Simulation summary

1. trigonal Hg₄Se₅Sn₂Te (space group P3m1, trigonal): HSE12s computed band gap 0.0 eV
2. cubic barium calcium gold arsenide (BaCaAuAs) (space group F4̄3m, cubic): hybrid DFT (HSE06) computed band gap 0.8 eV
3. orthorhombic tin silicide (SnSi₃) (space group Pmmn, orthorhombic), -2.25% (010) biaxial strain, out-of-plane dimension fixed: hybrid DFT (HSE06) computed band gap 0.6 eV
4. monoclinic calcium cobalt carbide (Ca₃CoC₄) (space group C2/m, monoclinic), (100) biaxial strain, ε = +0.5%: hybrid DFT (HSE06) computed band gap 0.0 eV
5. tetragonal cesium cadmium thallium fluoride (CsCdTlF₄) (space group I4mm, tetragonal): evGW0@r²SCAN computed band gap 6.9 eV
6. hexagonal scandium gold oxide (ScAuO₂) (space group P6₃/mmc, hexagonal): LDA (VWN) computed band gap 1.9 eV
7. rhombohedral sodium lutetium bromide (Na₃LuBr₆) (space group R3, rhombohedral): HISS+SOC computed band gap 6.1 eV
8. CaZr2Ir2 (space group I4/mmm), +3% biaxial strain in the (001) plane: mBEEF computed band gap 0.0 eV
9. hexagonal neodymium gold zinc silicide (Nd₂AuZnSi₂) (space group P6̄m2, hexagonal), under an applied pressure of 6 GPa: LDA (VWN) computed band gap 0.0 eV
10. hexagonal NbNi₆Ga intermetallic (space group P6̄m2, hexagonal): DFT-PBEsol computed band gap 0.0 eV
11. tetragonal HfNbMn₂ intermetallic (space group P4/mmm, tetragonal): vdW-DF computed band gap 0.0 eV
12. monoclinic scandium thallium indium telluride (Sc₃TlIn₂Te₆) (space group C2/m, monoclinic): DFT (r2SCAN) computed band gap 0.0 eV